Computed values

When SmLuSi in I4/mmm is calculated with r²SCAN, the density of states within about 0.2 eV of the Fermi energy is 1.553 states/eV per atom, the spin polarization ratio near the Fermi energy is 85.98 % and the largest on-site spin moment is 5.395 Bohr magnetons.